Calculated properties

LDA gives PdAu3In3Sn3 [P3m1, No. 156] (remark: doubtful) a density of states within about 0.4 eV of the Fermi level of 0.344 states/eV per atom.
LDA predicts that Sn-site Sb (site 1 of 2) in CdSn3Te4 [P4/mmm, No. 123] (on 1 of 12 sublattice sites) (remark: doubtful) has a density of states within about 0.4 eV of the Fermi level of 0.214 states/eV per atom.
HSE06 gives Zn-site Al (next to 3 Au and 9 Zn) in AuZn5 [P-62m, No. 189] (with 3.33% aluminum) a density of states within about 0.4 eV of the Fermi level of 0.204 states/eV per atom.
HISS predicts that Se-site Bi in Cu3SbSe4 [P-43m, No. 215] (on 1 of 16 sublattice sites) has a density of states within about 0.4 eV of the Fermi level of 0.221 states/eV per atom.
r2SCAN+D3(BJ)-ATM gives a neutral Mg vacancy defect (site 2 of 3) in Mg5Ta3N8 [R-3m, No. 166] (32 atoms per supercell) a density of states within about 0.4 eV of the Fermi level of 0.001 states/eV per atom.
PBEsol gives AgInGa5 [P4/mmm, No. 123] a density of states within about 0.4 eV of the Fermi level of 0.373 states/eV per atom.
HSE06 gives a neutral Nb vacancy defect (site 3 of 4) in Nb7Mo [P4/mmm, No. 123] (32 atoms per supercell) a density of states within about 0.4 eV of the Fermi level of 1.005 states/eV per atom.
PBEsol predicts that a neutral Cu interstitial in Ag7Cu2 [R-3] (36-atom cell) (remark: doubtful) has a density of states within about 0.4 eV of the Fermi level of 0.244 states/eV per atom.
OFR2 predicts that C-site B (site 2 of 8) in WSi7C8 [Pm, No. 6] (on 1 of 16 sublattice sites) has a density of states within about 0.4 eV of the Fermi level of 0.176 states/eV per atom.
v2-sregTM gives Ti4VAl2C3 [R-3m] a density of states within about 0.4 eV of the Fermi level of 0.367 states/eV per atom.
r2SCAN+SOC gives Ti8Ge4AlSnPb2 [C2/m, No. 12] a density of states within about 0.4 eV of the Fermi level of 0.596 states/eV per atom.
LDA gives Ti-site Zr (site 1 of 2) in ordered Hf0.2Ti0.8Se1.6Te0.4 [P-3m1, No. 164] (on 1 of 12 sublattice sites) a density of states within about 0.4 eV of the Fermi level of 0.444 states/eV per atom.